At the r²SCAN+rVV10 level, (NH4)2Zn(H2P2O7)2·2H2O in P-1 shows an electron effective mass along a direction 15° from [011] of 0.48 m_e, a mn* at 24° to the bc-plane normal of 0.51 m_e and an electron effective mass along a direction 23° from [1−11] of 0.53 m_e.
According to r2SCAN meta-GGA, the calcium ruthenium phosphide CaRuP in P4/nmm has a formation energy of -0.92 eV atom⁻¹.
At the r²SCAN shifted to the HSE06 gap level, La3BiO4Se3 in Amm2 shows a RI (long-wavelength limit) of 2.71, a high-frequency dielectric constant of 7.37, a n at 589 nm of 3.20, a birefringence Δn at long wavelengths of 0.866, a birefringence value (Δn) at λ = 589 nm of 1.736 and a threshold energy for direct absorption of 1 per micrometer of 2.39 eV.
At the r²SCAN+U+rVV10 level, Fr2VI5 in Fmm2 shows a V–I nearest-neighbor distance of 2.59 Å and a Fr–I nearest-neighbor distance of 3.95 Å.